Relaxed structures from a DFT study of interstitial H near the interface of ZrO2/SiO2 on Si(001)

They can include metastable forms and reference structures, such as a clean host or a free molecule. Learned potentials proposed many of the starting structures, and made any amorphous part.

A periodic cell (H9O260Si244Zr66, charge -1), relaxed in HSE06:
579
Lattice="10.8885 10.8885 0 -10.8885 10.8885 0 1.0815 -0.3679 38.1182" pbc="T T T"
O -2.564 8.103 0.242
O -8.03 13.604 0.189
O 2.86 13.604 0.183
O -2.565 18.993 0.242
Si -1.42 9.255 0.287
Si -6.851 14.725 0.309
Si 4.037 14.727 0.303
Si -1.421 20.144 0.287
Si 1.6 1.715 0.441
Si 2.01 7.041 0.386
Si 1.601 12.603 0.434
Si 2.007 17.928 0.385
Si -3.683 6.962 0.519
Si -6.781 9.378 0.46
Si 4.109 9.381 0.463
Si -3.684 17.852 0.52
Si -1.707 3.563 0.649
Si -3.379 12.671 0.594
Si 7.509 12.673 0.595
Si -1.709 14.451 0.647
Si 0.248 8.134 1.57
Si 0.248 19.023 1.57
Si 3.027 5.449 1.738
Si -8.059 10.932 1.654
Si -2.405 10.893 1.739
Si 2.829 10.935 1.653
Si 8.483 10.894 1.74
Si -5.213 13.655 1.686
Si 5.675 13.658 1.684
Si 3.027 16.337 1.734
Si -2.578 5.375 1.831
Si -5.251 8.179 1.777
Si 5.638 8.181 1.78
Si -2.579 16.264 1.829
Si 0.105 2.747 1.883
Si 0.106 13.635 1.876
Si -1.1 6.784 3.025
Si -9.362 9.522 3.028
Si 1.527 9.523 3.026
Si -6.615 12.257 3.01
Si 4.273 12.26 3.009
Si -1.101 17.673 3.023
Si 1.561 4.148 3.095
Si -3.853 9.561 3.076
Si 7.035 9.563 3.077
Si 1.561 15.036 3.09
Si -1.107 1.282 3.221
Si -3.966 4.098 3.187
Si -6.55 6.788 3.151
Si 4.338 6.789 3.154
Si -1.105 12.171 3.216
Si -3.965 14.985 3.186
Si -7.978 8.179 4.415
Si -2.483 8.155 4.401
Si 2.91 8.182 4.416
Si -5.257 10.905 4.416
Si 5.63 10.908 4.415
Si -7.959 13.619 4.409
Si 2.928 13.621 4.407
Si -2.482 19.044 4.401
Si -2.543 2.7 4.468
Si 0.213 5.478 4.471
Si -10.634 10.825 4.526
Si 0.254 10.827 4.523
Si -2.538 13.586 4.464
Si 0.214 16.366 4.466
Si -5.25 5.457 4.565
Si -5.248 16.345 4.564
Si -1.16 4.084 5.807
Si 4.251 4.073 5.837
Si -3.835 6.827 5.834
Si 1.566 6.838 5.812
Si -6.604 9.533 5.792
Si -1.154 9.49 5.827
Si 4.283 9.537 5.792
Si -3.905 12.243 5.811
Si 6.978 12.245 5.815
Si -9.284 12.25 5.819
Si 1.603 12.253 5.816
Si -1.156 14.971 5.802
Si 4.248 14.963 5.837
Si -3.833 17.715 5.832
Si 1.566 17.722 5.811
Si -1.153 20.376 5.829
Si -2.527 10.877 7.15
Si 8.361 10.878 7.148
Si 0.211 2.719 7.166
Si -2.502 5.442 7.2
Si 2.909 5.466 7.168
Si -5.229 8.182 7.174
Si 0.204 8.153 7.199
Si 5.66 8.184 7.168
Si -7.937 10.896 7.194
Si 2.948 10.901 7.192
Si -5.248 13.61 7.173
Si 0.211 13.608 7.165
Si 5.63 13.611 7.177
Si -2.497 16.328 7.194
Si 2.906 16.352 7.173
Si 0.206 19.035 7.199
Si -1.175 1.353 8.513
Si -3.898 4.075 8.537
Si 1.556 4.111 8.523
Si -6.598 6.802 8.53
Si 4.294 6.805 8.524
Si -9.319 9.518 8.534
Si -3.863 9.539 8.54
Si 1.568 9.527 8.534
Si 7.024 9.541 8.536
Si -1.175 12.245 8.512
Si -3.887 14.964 8.534
Si 1.556 14.995 8.53
Si -1.151 6.806 8.572
Si -6.572 12.259 8.556
Si 4.302 12.264 8.565
Si -1.146 17.683 8.572
Si 2.955 2.78 9.865
Si -5.252 5.436 9.908
Si 0.205 5.442 9.92
Si 5.649 5.443 9.897
Si -7.94 8.173 9.902
Si -2.528 8.17 9.926
Si 2.953 8.179 9.892
Si 8.365 8.168 9.911
Si -5.193 10.908 9.911
Si 0.164 10.865 9.87
Si 5.689 10.91 9.904
Si 11.056 10.857 9.867
Si -2.538 13.592 9.898
Si 8.344 13.59 9.892
Si 2.938 13.665 9.89
Si 0.204 16.318 9.931
Si 1.567 1.375 11.1
Si 1.54 12.266 11.133
Si -1.21 4.086 11.231
Si -6.535 9.531 11.238
Si 4.354 9.533 11.236
Si 4.313 4.103 11.304
Si -3.907 6.802 11.267
Si 1.581 6.824 11.251
Si 6.989 6.812 11.258
Si -1.189 9.541 11.309
Si 9.704 9.522 11.305
Si -3.863 12.248 11.333
Si 7.022 12.241 11.326
Si -1.204 14.962 11.254
Si 4.303 14.986 11.327
Si 1.582 17.696 11.263
Si -7.919 10.978 12.441
Si 2.962 10.969 12.441
Si 0.181 2.659 12.45
Si 0.155 13.531 12.52
Si -2.559 5.448 12.629
Si 2.963 5.52 12.635
Si 0.217 8.175 12.617
Si -2.556 16.348 12.622
Si 0.216 19.043 12.627
Si -5.215 8.172 12.674
Si 5.69 8.185 12.671
Si 8.327 10.838 12.73
Si -5.216 13.624 12.701
Si 5.674 13.61 12.708
Si 2.944 16.39 12.671
Si -2.556 10.858 12.753
Si 1.525 4.052 13.736
Si -9.218 9.6 13.771
Si 1.654 9.616 13.788
Si 1.517 14.915 13.797
Si 9.798 12.206 13.927
Si -1.164 6.82 13.967
Si -6.616 12.215 13.976
Si -1.14 12.223 14.037
Si 4.273 12.191 13.971
Si -1.15 17.674 13.988
Si -6.644 6.917 14.096
Si 4.247 6.933 14.072
Si -3.895 15.026 14.075
Si 7.009 14.988 14.095
Si -3.894 9.481 14.182
Si 7.019 9.468 14.206
Si 2.612 2.539 15.112
Si 0.034 5.181 15.102
Si 2.642 13.401 15.148
Si 0.564 0.191 15.176
Si -2.141 2.929 15.227
Si 0.559 11.082 15.227
Si 0.01 16.023 15.168
Si -7.61 8.784 15.254
Si 3.265 8.772 15.252
Si -5.794 10.407 15.265
Si 5.097 10.389 15.268
Si -2.24 13.861 15.311
Si -5.034 5.772 15.366
Si 5.835 5.793 15.363
Si 8.268 7.823 15.531
Si -2.648 7.864 15.501
O 1.56 1.402 15.619
O -1.055 4.077 15.689
O 1.571 12.283 15.668
O -3.816 6.77 15.781
O 7.059 6.773 15.808
O -1.096 14.947 15.776
H 0.813 5.808 16.19
H 0.824 16.653 16.223
O 2.976 3.367 16.459
O 3.126 14.189 16.481
O 0.327 10.24 16.613
O 8.303 12.98 16.562
O -2.917 13.135 16.607
O 0.317 21.16 16.579
O 2.482 8.624 16.713
H -5.511 10.823 16.667
H 5.37 10.823 16.668
O 2.493 19.572 16.718
O 5.087 5.476 16.769
O 5.148 16.342 16.8
O -1.997 8.138 16.99
O -1.927 18.927 17.008
Si 1.293 9.344 17.58
Si 1.309 20.317 17.568
O -5.16 14.048 17.73
O 6.6 14.452 17.741
Si 2.458 3.466 17.991
O -0.943 5.943 18.022
Si -3.625 13.571 18.01
Si 7.907 13.558 18.023
O 0.929 3.996 18.052
Si 5.078 4.591 18.113
Si 2.775 14.272 18.061
Si 5.475 15.522 18.146
O -0.645 16.845 18.093
Si -1.135 7.538 18.242
O 0.324 8.24 18.256
O 1.453 15.162 18.309
Si -1.02 18.409 18.272
O 0.361 19.25 18.307
O -1.688 3.472 18.577
O 2.67 12.775 18.623
H -2.876 14.68 18.573
O 2.634 2.026 18.671
Si -0.464 4.54 18.692
O 3.553 4.468 18.657
O 2.008 10.236 18.721
O -8.865 10.365 18.672
O 4.087 14.946 18.725
O -3.742 12.318 18.999
O 7.409 12.416 19.027
Si 0.135 15.76 19.061
O 6 5.281 19.253
O -4.758 5.508 19.333
Si 2.084 11.619 19.572
Si -8.817 11.712 19.572
O -0.871 14.628 19.616
O -1.896 7.773 19.678
O -1.827 18.625 19.687
O 0.557 1.26 19.961
O 0.586 12.075 19.957
O -4.24 10.036 20.084
O 6.656 10.101 20.06
O -0.191 4.797 20.251
Si -3.436 11.446 20.308
Si 7.516 11.464 20.325
O -1.82 11.277 20.41
O 9.113 11.197 20.506
O 0.401 16.493 20.474
Si -4.525 16.049 20.826
Si -4.466 5.189 20.893
O -7.943 11.512 20.909
O 2.97 11.456 20.907
Si -0.502 1.052 21.137
Si -0.534 11.969 21.086
O -3.041 4.544 21.241
Si -1.69 8.012 21.278
O -3.056 15.604 21.294
Si -1.638 18.867 21.285
O 6.241 6.668 21.435
Zr -4.916 8.799 21.426
Zr 5.977 8.799 21.371
O -5.62 15.033 21.498
O 5.297 15.07 21.501
Zr -0.972 15.421 21.507
O -4.52 6.665 21.571
O -0.501 8.962 21.601
O -3.86 12.086 21.721
O 7.059 12.125 21.716
O -0.529 19.896 21.662
O 3.264 5.783 21.761
O 3.264 16.666 21.762
Zr -1.131 4.495 21.906
O -6.775 8.245 21.946
O -0.841 2.443 21.959
O 4.112 8.275 21.989
O 7.852 8.492 22.041
O -0.808 13.341 21.963
O -1.551 6.612 22.14
O -3.019 8.579 22.119
O 2.848 3.171 22.245
O 2.88 14.051 22.21
O -1.467 17.487 22.175
Si 3.893 4.384 22.28
O 1.532 7.693 22.26
Si 3.91 15.275 22.269
O 1.537 18.6 22.28
O 0.15 0.313 22.425
O 0.047 11.166 22.389
Si 3.003 7.202 22.474
Si 3.003 18.086 22.468
O -5.546 10.3 22.685
O 5.379 10.298 22.656
Zr -7.734 11.938 22.833
Zr 3.16 11.927 22.822
Zr 0.668 9.26 23.19
O 0.376 15.628 23.177
Zr 0.684 20.145 23.212
O 0.414 4.823 23.25
Zr -3.306 17.404 23.269
Zr -3.296 6.646 23.411
O -8.306 9.992 23.374
O 2.561 9.98 23.363
Zr -4.321 11.748 23.63
Zr 6.579 11.758 23.614
O -6.013 12.846 23.699
O 4.892 12.848 23.669
O 1.614 1.829 23.83
O 1.599 12.703 23.759
O 3.848 4.61 23.933
O -4.415 5.038 23.947
O 3.866 15.489 23.922
O -4.459 15.871 23.908
O -2.021 4.894 24.034
O 5.883 7.591 24.049
Zr -0.479 12.48 23.979
Zr -0.449 1.564 24.06
O 3.334 7.218 24.14
O -5.015 7.631 24.109
O -2.505 12.87 24.087
O 8.417 12.901 24.095
O -2.063 15.756 24.084
O 3.339 18.11 24.136
Zr 4.441 9.197 24.199
Zr 1.84 14.723 24.2
Zr 1.865 3.838 24.27
Zr -6.472 9.222 24.252
Zr -0.482 16.925 24.698
Zr -0.459 6.048 24.843
O 0.565 7.856 24.77
O -0.246 10.662 24.826
O -2.225 18.303 24.778
O 0.545 18.766 24.77
O -2.173 7.459 24.886
O 10.646 10.646 24.854
O -4.656 10.151 24.997
O 6.228 10.158 24.974
Zr 5.047 5.954 25.079
Zr -3.364 14.524 25.109
Zr 7.511 14.523 25.134
Zr 5.021 16.838 25.091
O -7.163 11.204 25.214
O 3.714 11.222 25.172
O 0.125 13.953 25.332
O 0.118 3.084 25.368
O 1.36 16.389 25.471
O 1.377 5.499 25.572
O -4.317 12.562 25.649
O 6.576 12.584 25.62
Zr -6.34 13.1 25.849
Zr 4.528 13.102 25.808
O 2.716 3.028 26.009
O 2.709 13.92 25.965
Zr 2.148 7.332 26.121
O -7.198 8.756 26.145
O 3.718 8.776 26.117
O -5.291 14.918 26.057
O 5.588 14.919 26.055
Zr 2.1 18.2 26.111
O 6.686 6.296 26.431
O -4.206 6.298 26.453
O 3.761 6.042 26.623
O -2.274 9.78 26.635
O 8.596 9.769 26.583
O -1.079 16.945 26.63
O 3.726 16.918 26.62
O -1.113 6.013 26.716
Zr 8.316 7.576 26.782
Zr 6.808 10.662 26.849
Zr -2.591 7.6 26.893
Zr 10.511 10.41 26.913
Zr -0.352 10.456 26.873
Zr -4.066 10.674 26.867
O 1.473 0.787 27.014
O -2.904 3.762 27.036
O 1.286 9.142 26.995
Zr -7.858 10.469 27.038
Zr 3.039 10.477 27.013
O 1.485 11.687 26.997
O -2.898 14.648 27.031
O 1.29 20.031 27.009
O 9.932 12.347 27.17
O -0.944 12.374 27.173
Zr 0.94 13.63 27.218
Zr 0.942 2.728 27.269
O -6.174 11.79 27.485
O 4.708 11.798 27.454
O -4.387 8.849 27.705
O 6.474 8.863 27.686
Zr -4.396 4.925 28.009
Zr -4.378 15.809 27.99
O -0.915 7.939 28.148
O -0.894 18.882 28.076
O 1.912 6.893 28.183
O 1.837 17.732 28.164
O -0.503 3.929 28.334
O -3.615 12.043 28.313
O 7.259 12.032 28.3
O -0.485 14.845 28.296
O 2.258 14.648 28.433
O 2.249 3.781 28.455
Zr -1.989 13.41 28.533
Zr 8.883 13.383 28.53
Zr 3.368 5.487 28.621
O -5.969 14.56 28.585
O 4.912 14.572 28.6
Zr 3.344 16.364 28.616
O -2.827 17.079 28.616
O -2.869 6.187 28.677
Zr -0.895 16.809 28.789
Zr -0.934 5.883 28.882
O -5.7 6.409 28.974
O 5.218 6.405 28.976
O -8.082 9.672 29.023
O 2.805 9.693 29.001
O -0.256 10.345 28.997
O 10.626 10.355 29.02
Zr 0.833 8.531 29.11
Zr 0.834 19.428 29.116
Zr -5.276 12.779 29.347
Zr 5.6 12.771 29.34
O 0.902 1.891 29.535
Zr -5.108 8.336 29.538
Zr 5.789 8.34 29.523
O 0.877 12.787 29.536
O -3.589 14.363 29.558
O 7.297 14.352 29.556
O -5.48 10.495 29.815
O 5.406 10.512 29.809
O -7.155 12.406 30.046
O 3.723 12.409 30.032
O 0.129 17.881 30.239
O 0.167 6.965 30.258
Zr 2.338 13.863 30.345
Zr 2.357 2.979 30.355
O -1.656 12.741 30.423
O 9.243 12.753 30.428
O 2.894 5.117 30.515
O 7.39 8.233 30.543
O 2.845 16.009 30.504
O -3.505 8.229 30.552
Zr -7.275 10.366 30.677
Zr 3.605 10.368 30.662
Zr -0.011 11.38 30.728
Zr 10.89 11.388 30.749
O -1.335 4.639 30.947
O -1.332 15.497 30.942
O 0.934 9.374 31.028
O 0.932 20.269 31.041
O -6.442 8.494 31.08
O 4.447 8.499 31.063
O -5.033 13.388 31.422
O 5.857 13.379 31.417
Zr -2.96 14.144 31.557
Zr 7.922 14.139 31.556
O 1.953 0.878 31.784
O 1.078 3.704 31.845
O 1.949 11.762 31.77
O 1.08 14.575 31.864
Si -3.171 8.431 32.117
Si 7.714 8.433 32.11
O 3.532 3.41 32.228
Si -0.291 4.508 32.159
O 3.541 14.31 32.206
Si -0.293 15.382 32.155
O -3.803 4.938 32.273
Zr 0.283 7.901 32.308
O -3.801 15.831 32.274
Zr 0.273 18.787 32.306
O 2.432 7.231 32.428
O -1.704 7.885 32.372
O -1.003 10.979 32.447
O 2.428 18.117 32.431
O -1.712 18.776 32.38
O -3.424 9.974 32.505
O 7.462 9.977 32.497
O 9.884 10.986 32.455
Zr 2.536 5.203 32.627
Zr 2.528 16.086 32.625
Si -6.048 13.499 32.69
Si 4.837 13.5 32.681
O 0.359 5.842 32.78
O -3.045 12.62 32.815
O 7.841 12.62 32.816
O 0.356 16.726 32.76
O 6.532 7.606 32.942
O -7.677 9.859 32.88
O 3.208 9.86 32.873
O -4.348 7.602 32.952
Zr -6.81 7.977 33.149
Zr 4.084 7.983 33.139
Si -2.466 11.151 33.103
Si 8.417 11.151 33.105
O -6.633 12.029 33.077
O 4.244 12.035 33.069
O 4.758 5.968 33.153
Si -8.14 11.383 33.165
Si 2.74 11.384 33.154
O 4.761 16.856 33.159
O -1.065 3.608 33.298
Si -4.484 5.956 33.289
Si 6.402 5.959 33.286
O -1.068 14.497 33.305
O -5.453 14.199 34.041
O 5.431 14.198 34.034
O 0.303 8.715 34.126
O 0.301 19.599 34.125
O 1.932 0.794 34.495
O 1.925 11.687 34.484
O 2.444 5.233 34.592
O 2.432 16.119 34.59
O -3.676 5.842 34.704
O -2.606 10.972 34.73
O 8.273 10.969 34.73
O -3.682 16.741 34.703
Si -0.871 3.444 34.945
Si -0.875 14.335 34.95
O 3.429 7.638 35.001
O 3.42 18.522 35.008
O 0.647 2.886 35.315
O 0.643 13.776 35.319
O 3.503 2.523 35.545
O -1.24 4.906 35.518
O -1.615 7.457 35.453
O -2.065 13.397 35.471
O 3.5 13.412 35.539
O 8.827 13.392 35.463
O -1.245 15.799 35.52
O -1.622 18.351 35.454
Si 1.975 1.941 35.646
Si 2.459 6.475 35.622
Si -0.125 8.137 35.559
Si 1.972 12.829 35.64
Si -5.762 13.675 35.565
Si 5.122 13.676 35.559
Si 2.449 17.358 35.624
Si -0.13 19.025 35.56
Si -2.39 6.055 35.68
O -4.663 12.463 35.708
O 6.224 12.467 35.705
Si -2.396 16.948 35.681
Si -3.052 12.138 35.752
Si 7.834 12.139 35.75
O 0.956 6.997 35.928
O 0.946 17.881 35.931
O -0.082 9.208 36.813
O -5.444 14.665 36.827
O 5.44 14.667 36.821
O -0.083 20.098 36.813
O 1.891 1.234 37.105
O 2.887 5.906 37.087
O 1.893 12.118 37.098
O 2.878 16.789 37.089
O -3.022 5.999 37.177
O -3.028 16.891 37.178
O -2.728 11.675 37.258
O 8.16 11.68 37.257
H -0.144 3.624 37.441
H -5.051 9.588 37.372
H 5.84 9.59 37.374
H -0.148 14.513 37.438
O -6.784 7.882 38.101
O 4.106 7.886 38.104
